DFT results

the reaction chain-C6* → CCCC* + C2* on Mo(321), chain-C6: a chain of bare carbon atoms
functional: optB88-vdW//rev-vdW-DF2
remark: not checked against measurements
reaction energy (each species adsorbed separately): -0.64 eV

H-terminated Si(001)-(2×1) except at the reaction site, reaction SiHCl(g) → SiHCl* (addition to dangling bonds; the Si atom bridges the two sites) at the two atoms of one dimer (bare Ge and bare Ge), 2.36 nm² cell
functional: RPBE//r2SCAN+rVV10
remark: not checked against measurements; other bonds change too
reaction energy (from the separated reactants to the product): -1.08 eV

amorphous SiO2 with 1.4 free OH per nm², etch step (*O)3Si(OH) + HF(g) → (*O)2SiF(OH) + *OH (HF breaking the Si-O back bond, with a neighbouring group of the surface as the proton's relay), at the Si that starts bonded to O at 1.62, O at 1.63, O at 1.65 and O at 1.66 Å, whose 1.63 Å bond breaks, 1.45 nm² cell
functional: HSE06-D3(BJ)//r2SCAN+rVV10
remark: not checked against measurements; one patch of a glass that a learned potential made; one site of one small amorphous model; other bonds change too; the surface is metastable, as it has a lower form
reaction energy (from the separated reactants to the product): -1.35 eV

elementary step CH3C(CH3)CH3* + * → CH3C(CH2)CH3* + H* on Ru(0001)
functional: r2SCAN+rVV10//rev-vdW-DF2
remark: not checked against measurements
reaction energy (each species adsorbed separately): -0.90 eV

N(CH3)2 ligand loss from Mo(N(CH3)2)(NH3)* to give Mo(NH3)* and N(CH3)2* on the Mo/N-terminated β-Mo2N(001) surface
functional: r2SCAN+rVV10//rev-vdW-DF2
remark: this method puts whole depositions too far uphill
reaction energy (each species adsorbed separately): 0.53 eV

Cu(111) (clean surface), reaction RuO4 → RuO3* + O* at a full inhibitor layer of ethanethiol (bound by EtSH → C2H5S* + ½ H2; 6.1 per nm²), less one molecule per cell,, 1.48 nm² cell
functional: rev-vdW-DF2//r2SCAN+rVV10
remark: not checked against measurements
reaction energy (from the separated reactants to the adsorbed products): -1.53 eV

amorphous Al2O3 with 7.2 OH per 100 Å² of surface, reaction O-H* + B2H6 → O-B2H5* + H2, 1.11 nm² cell
functional: optB88-vdW//r2SCAN+rVV10
remark: not checked against measurements; one patch of a glass that a learned potential made; the slab has a lower form
reaction energy (from the separated reactants to the separated products, with the surface annealed): -0.87 eV

the reaction Al(CH3)2Cl2* → Al(CH3)Cl2* + CH3* on Al-terminated θ-CuAl2(001)
functional: rev-vdW-DF2
remark: this method puts whole depositions too far uphill
reaction energy (each species adsorbed separately): -0.17 eV

Cu2O(100) with 5.6 bridging OH per nm² (a model of copper's native oxide), reaction Mo(C6H6)2 → Mo(C6H6)* + C6H6, 1.43 nm² cell
functional: HSE06-D3(BJ)//r2SCAN+rVV10
remark: not checked against measurements; a structure isn't fully relaxed
reaction energy (from the separated reactants to the separated products, with the surface annealed): 0.24 eV

elementary step *CH3O → *CH3 + *O on the Ni/Si-terminated (010) facet of NiSi in the cell setting with b < a < c
functional: optB88-vdW//rev-vdW-DF2
remark: not checked against measurements
reaction energy (each species adsorbed separately): -1.32 eV

a-La2O3, reaction La-O + HF → La-F + H-O of one molecule with one La-O bond, at one 2.46 Å bond picked as typical, with the attacked La bonded to 7 O, and the leaving O to 4 La at angles of 104°, 106° and 135° to the bond
functional: PBE0-D3(BJ) on r2SCAN+rVV10 geometries
remark: the same calculation in r2SCAN+rVV10 missed its lab check on reaction energies; a learned potential made the glass; other bonds change too; the search is unsure in glasses with a metal; the molecule falls apart with no barrier
reaction energy (from the free gas and the empty glass, negative if favourable): -1.54 eV

W(110) at a terrace loading of 0.9 Br/nm², etch step *WBr2 + *Br → WBr3(g) (the W is an adatom, and takes Br from the terrace), 1.13 nm² cell
functional: RPBE//r2SCAN+rVV10
remark: not checked against measurements
reaction energy (to the adsorbed products, before desorption): 0.85 eV

decomposition of surface-bound CH3O to HCHO* and H* on Ru/Si-terminated CsCl-type RuSi (110)
functional: r2SCAN+rVV10//rev-vdW-DF2
remark: not checked against measurements
reaction energy (each species adsorbed separately): 0.56 eV

reaction Co(iPr-amd)* → Co* + iPr-amd* on Co/Si-terminated CoSi2(110), iPr-amd: N,N'-diisopropylacetamidinate
functional: optB88-vdW//rev-vdW-DF2
remark: this method puts whole depositions too far uphill
reaction energy (each species adsorbed separately): -0.41 eV

dissociation of adsorbed SiFI into adsorbed SiF and an adsorbed I atom on Ni-terminated δ-Ni2Si(100) (axes b < a < c)
functional: optB88-vdW//rev-vdW-DF2
remark: not checked against measurements; an adsorbate has partly split
reaction energy (each species adsorbed separately): -0.26 eV

the reaction NH2* → NH* + H* on Al-terminated Al3Ti(110)
functional: RPBE//rev-vdW-DF2
remark: not checked against measurements
reaction energy (each species adsorbed separately): 0.12 eV